First-principles data

Compound	Theory	Remark	Activation energy (E<sub>a</sub>) relative to the adsorbed reactant state [eV]
fragmentation of adsorbed CH<sub>3</sub>N(CH)CH<sub>2</sub> into CH<sub>3</sub>NCH<sub>2</sub> and CH adspecies on Al-terminated RuAl(100)	optB88-vdW//rev-vdW-DF2	the same calculation in rev-vdW-DF2 missed its lab check	0.95
decomposition of adsorbed Ir(C<sub>2</sub>H<sub>5</sub>)(CO)<sub>3</sub> to adsorbed Ir(CO)<sub>3</sub> and adsorbed C<sub>2</sub>H<sub>5</sub> on the Ir(111) surface	optB88-vdW//rev-vdW-DF2	the same calculation in rev-vdW-DF2 missed its lab check; a ligand is bound by another atom than usual; the barrier may be far too high, as the path may not begin at the reactant's lowest pose	1.40